Calculated properties

HSE06 predicts that the nitrogen–gallium complex (N(O)–Ga(Si)) in alpha-quartz silica (space group P3221) (charge 0, spin 1, about C1 symmetry, nucleus: O with 2 Si at 1.59 to 1.62 Å, 2.63 Å from the atom with the most spin) has an isotropic ¹⁷O hyperfine coupling a of -8.20 MHz, an axial ¹⁷O hyperfine coupling b (A∥ = a + 2b) of -2.62 MHz, a quadrupole coupling eQVzz/h of ¹⁷O of -5.14 MHz, a field-gradient asymmetry η of 0.19, a net spin on the atom (in its Voronoi cell) of 0.032 electrons and a net s spin on the atom (in its PAW sphere) of 0.002 electrons.

r²SCAN on HSE06 geometries gives ruthenium in an interstitial position in baddeleyite-type hafnium oxide (charge +2, spin 1, about Ci symmetry, nucleus: O with 1 Ru at 2.00 Å and 3 Hf at 2.18 to 2.21 Å, 2.0 Å from the atom with the most spin, mean of 2 alike) (remark: the ground state is unsure; in a test radical the isotropic part was over 25% off the all-electron value) an isotropic ¹⁷O hyperfine coupling a of -5.37 MHz and an axial ¹⁷O hyperfine coupling b (A∥ = a + 2b) of -4.98 MHz.